Computed values

When an isolated neutral H–Ba atom pair (lowest electronic state found, relative to the separate atoms) is calculated with scalar-relativistic CCSD(T) (remark: not checked against measurements), the interatomic potential energy U(r) at r = 0.05 Å is 10382.4 eV, the interatomic potential energy U(r) at r = 0.07 Å is 6479.0 eV, the interatomic potential energy U(r) at r = 0.1 Å is 3762.2 eV, the interatomic potential energy U(r) at r = 0.125 Å is 2613.5 eV, the interatomic potential energy U(r) at r = 0.2 Å is 1155.1 eV and the interatomic potential energy U(r) at r = 0.35 Å is 353.3 eV.
When an isolated neutral Na–Zr atom pair (lowest electronic state found, relative to the separate atoms) is calculated with scalar-relativistic Hartree-Fock (remark: not checked against measurements), the interatomic potential energy U(r) at r = 1.8 Å is 5.233 eV, the interatomic potential energy U(r) at r = 2 Å is 3.005 eV, the interatomic potential energy U(r) at r = 2.2 Å is 1.787 eV, the interatomic potential energy U(r) at r = 2.4 Å is 1.067 eV, the interatomic potential energy U(r) at r = 2.6 Å is 0.628 eV and the interatomic potential energy U(r) at r = 2.8 Å is 0.324 eV.
When an isolated pair of neutral F and Cd atoms (lowest electronic state found, relative to the separate atoms) is calculated with scalar-relativistic ωB97M-V (remark: not checked against measurements), the interatomic potential energy U(r) at r = 0.2 Å is 8071.3 eV, the interatomic potential energy U(r) at r = 0.25 Å is 4975.5 eV, the interatomic potential energy U(r) at r = 0.3 Å is 3251.9 eV, the interatomic potential energy U(r) at r = 0.35 Å is 2244.9 eV, the interatomic potential energy U(r) at r = 0.4 Å is 1615.1 eV and the interatomic potential energy U(r) at r = 0.45 Å is 1180.7 eV.
When an isolated neutral He–In atom pair (lowest electronic state found, relative to the separate atoms) is calculated with scalar-relativistic MP2 (remark: not checked against measurements), the interatomic potential energy U(r) at r = 2.2 Å is 0.358 eV, the interatomic potential energy U(r) at r = 2.4 Å is 0.183 eV, the interatomic potential energy U(r) at r = 2.6 Å is 0.088 eV and the interatomic potential energy U(r) at r = 2.8 Å is 0.038 eV.